Calculated properties

| Compound | Space group | Functional | Refractive index at long wavelengths | Electronic permittivity | Refractive index at 589 nm | Birefringence at long wavelengths | Birefringence at 589 nm | Onset of direct absorption at 1 per μm [eV] |
|---|---|---|---|---|---|---|---|---|
| InNaAs | C2/m, no. 12 | r2SCAN+rVV10 shifted to the HSE06 gap | 3.23 | 10.4 | 3.82 | 0.303 | 0.526 | 0.98 |